Task: estimate the r²SCAN+rVV10 result for a 2-atom Fe cluster on TiN(111) terminated by a complete O layer at the positions of the next N layer (lowest-energy non-flat-lying structure) (remark: an idealized termination).
Answer: minimum Fe–Fe distance within the cluster 2.25 Å, shortest distance to a surface O atom 1.99 Å, cluster charge by Bader (QTAIM) partitioning 1.16 e, net Hirshfeld spin moment of the cluster 7.3 Bohr magnetons and binding energy of the cluster to the surface, relative to the free cluster in the same frozen geometry (positive if bound) 3.01 eV

Task: estimate the r²SCAN+rVV10 result for a 3-atom Fe cluster on Si(100)-(2×1):H with one H on each dimer atom (lowest energy found, reactions with the surface allowed) (remark: an atom lies within the surface; it reacts with the surface, and a lower structure may well be missing).
Answer: minimum Fe–Fe distance within the cluster 2.46 Å, shortest distance to a surface Si atom 2.21 Å, net Hirshfeld spin moment of the cluster 6.0 Bohr magnetons and binding energy of the cluster to the surface, relative to the free cluster in the same frozen geometry (positive if bound) 7.00 eV